Calculated properties

* 1T-NbSe2 (P-3m1): optB88-vdW density of states within about 0.4 eV of the Fermi level 0.563 states/eV per atom
* cubic MoO2 (Fm-3m), (1 1 1) surface plane, 8.5 Å film: TASK largest spin moment on one atom 1.983 μB
* trigonal HfNiAuAl (P-3m1), (10-10) surface plane, 11.0 Å film: TM work function 4.0 eV
* macedonite (PbTiO3), Hf atom occupying a Pb lattice site, 1 in 8: DFT (r2SCAN) lattice constant a 3.819 Å, lattice constant c 4.509 Å, mean distance from the doped site to its 8 nearest neighbours 2.251 Å, change in volume per atom -0.693 %
* orthorhombic PdAl2 (Pnma), Ge atom occupying an Al lattice site (10-fold site), 1 in 16: DFT-PBEsol density of states within about 0.4 eV of the Fermi level 0.250 states/eV per atom
* orthorhombic Ba3Al2Sn2 (Immm), (1 0 0) surface plane, 4.6 Å film: DFT (r2SCAN) mean distance to the nearest neighbour 2.989 Å, distance between the film's outermost nuclei 2.708 Å, shortest distance between two atoms 2.496 Å
* rhombohedral In2PbBr6 (R3), Zn atom occupying an In lattice site (site 1 of 2), 1 in 8: hybrid DFT (HSE06) substitution energy 1.3 eV
* L21 TmAg2In: DFT-PBEsol density of states within about 0.2 eV of the Fermi level 2.639 states/eV per atom, mean Fermi velocity 1.383 10⁵ m/s, spin polarisation near the Fermi level -82.47 %, largest spin moment on one atom 1.368 μB